According to HSE06-D3(BJ)//r2SCAN+rVV10, the reaction O-WF5* + N2H4 → O-WF4(NHNH2)* + HF (co-reactant's ligand exchange; following O-H* + WF6 → O-WF5* + HF; the grafted W is bonded to one O of the surface) on alpha-cristobalite SiO2 (101) surface, single silanol coverage 4.9 /nm² (A = 1.63 nm² per surface cell) (remark: r2SCAN+rVV10 missed its lab check on barriers; a higher saddle may lie on the way; a lower path may exist) has an activation barrier (from the adsorbed state) of 1.40 eV, a transition-state energy (relative to the separated reactants) of 0.46 eV and a reverse barrier (from the adsorbed products) of 0.43 eV.
At the rev-vdW-DF2//r2SCAN+rVV10 level, the reaction SiH3CH3(g) → SiH3* + CH3* (dissociative adsorption) at the two atoms of the upper terrace's last dimer (bare Si and bare Si) on otherwise H-terminated Si(001)-(2×1) with rebonded SB steps (A = 4.73 nm² per surface cell) (remark: r2SCAN+rVV10 missed its lab check on barriers; a bare dimer is flat rather than buckled in some state) shows an activation barrier (from the adsorbed state) of 1.20 eV, a transition-state energy (relative to the separated reactants) of 0.86 eV, a reverse barrier of 2.98 eV and an overall barrier (largest rise from any state to a later one) of 1.20 eV.
According to RPBE//r2SCAN+rVV10, the etch step (*F)2(*O)(*OH)2AlF → the surface without it + AlF3(g) (AlF3 leaving; once the site has reacted with 3 HF) on Al2O3(1-102) (α phase, clean surface) (simulation cell of 1.22 nm²) (remark: not checked against measurements; it's only for a move to another site; the saddle may be that of another motion) has an activation barrier of 1.96 eV and a reverse barrier (from an intermediate) of 2.18 eV.
At the RPBE//r2SCAN+rVV10 level, the etch step (*Ge)GeCl3 + HF(g) → *GeH + GeCl3F(g) (HF breaking the last Ge-Ge back bond) on (111)-oriented germanium in which every top surface atom carries one H atom (simulation cell of 1.25 nm²) (remark: r2SCAN+rVV10 missed its lab check on barriers) shows an activation barrier (from the adsorbed state) of 2.23 eV, a transition-state energy (relative to the separated reactants) of 2.19 eV and a reverse barrier (from the adsorbed products) of 2.01 eV.
According to r2SCAN+rVV10, the etch step *HfCl + HCl(g) → *HfCl-Cl + H (on 1 O), where Cl is shared with Hf (HCl splitting its H-Cl bond; once the site has reacted with 1 HCl) on bare monoclinic HfO2(-111) (1.31 nm² cell) (remark: not checked against measurements; a higher saddle may lie on the way; a lower path may exist; the saddle covers only a later part of the step) has an activation barrier (from the start of the path) of 0.43 eV and a transition-state energy (relative to the separated reactants) of -0.76 eV.
At the ωB97M-V//r2SCAN+rVV10 with a CCSD(T) cluster correction level, the ligand transfer F* + Hacac → acac* + HF, which hands acac to a top Si atom (originally bonded to 3 N and 1 F) on β-Si3N4(0001) with 6.0 F and 6.0 NH per nm² (1.50 nm² cell) (remark: r2SCAN+rVV10 missed its lab check on barriers) shows an activation barrier (from the adsorbed state) of 2.21 eV, a transition-state energy (relative to the separated reactants) of 1.63 eV, a reverse barrier (from the adsorbed products) of 1.40 eV and an overall barrier (largest rise from any state to a later one, desorption included) of 2.21 eV.
At the r2SCAN+rVV10 level, the reaction Si-Si + H2S → Si-SH + H-Si of one molecule with one Si-Si bond in silicon (amorphous, hydrogenated, 10 at.% H, cell formula H12Si108) (avg. over 3 typical bond sites) (remark: barely checked against measurements; a learned potential made the glass; probably about 0.2 eV too low, to judge by coupled cluster on molecules; many such bonds gave no path; at some sites the attacked bond doesn't fully break; at some sites it includes the molecule's move from another atom, where it may react more easily) shows an activation barrier (from the molecule's lowest state beside the bond) of 1.04 eV.
At the RPBE//r2SCAN+rVV10 level, the reaction C2H5* + H* → C2H6(g) (recombinative desorption) at two bonded surface atoms (In-C2H5 and N-H) on otherwise uncovered (11-20) surface of InN (A = 1.40 nm² per surface cell) (remark: r2SCAN+rVV10 missed its lab check on barriers) shows an activation barrier of 1.70 eV and a reverse barrier (from an intermediate) of 1.48 eV.
According to ωB97M-V//r2SCAN+rVV10, the reaction O-GaMe2* + H2O → O-GaMe(OH)* + CH4 (co-reactant's ligand exchange; following O-H* + GaMe3 → O-GaMe2* + CH4; the grafted Ga is bonded to one O and one OH of the surface) on hydroxylated (0001) surface of wurtzite-type ZnO, bearing 5.6 bridging OH groups per square nanometre (A = 1.08 nm² per surface cell) (remark: r2SCAN+rVV10 missed its lab check on barriers; the barrier may be largely the molecule's release from another site; the polar slab has an unscreened field) has an activation barrier (largest rise from a minimum to a saddle) of 1.28 eV, a transition-state energy (relative to the separated reactants) of 0.14 eV and a reverse barrier (largest rise from a minimum to a saddle) of 1.65 eV.
According to ωB97M-V//r2SCAN+rVV10, the reaction H* + H* → H2(g) (recombinative desorption) at two bonded surface atoms (Ga-H and As-H) on otherwise clean GaAs(110), strained by +1.5% in its plane (1.39 nm² cell) (remark: r2SCAN+rVV10 missed its lab check on barriers; a higher saddle may lie on the way) has an activation barrier of 1.66 eV and a reverse barrier (from the adsorbed products) of 1.52 eV.
At the HSE06-D3(BJ)//r2SCAN+rVV10 level, the reaction GaCH3(g) + H* → GaH(CH3)* (insertion in a surface bond) at a surface N atom on hydrogen-terminated AlN(000-1) surface (three out of four top-layer atoms carry H, 1.00 nm² simulation cell) (remark: not checked against measurements) shows an activation barrier (from the adsorbed state) of 1.18 eV, a transition-state energy (relative to the separated reactants) of -0.19 eV and a reverse barrier of 1.46 eV.
At the ωB97M-V//r2SCAN+rVV10 level, the ligand transfer F* + Zn(C2H5)2 → C2H5* + ZnF(C2H5), which hands C2H5 to a top Al atom (originally bonded to 5 F) on amorphous-phase AlF3 (surface area of 1.39 nm² per cell) (remark: r2SCAN+rVV10 missed its lab check on barriers; a lower path may exist; one site of one small amorphous model; the barrier may be largely the molecule's release from another site; the saddle may be that of another motion) shows an activation barrier (from the adsorbed state) of 0.98 eV, a transition-state energy (relative to the separated reactants) of 0.01 eV and a reverse barrier (from the adsorbed products) of 0.04 eV.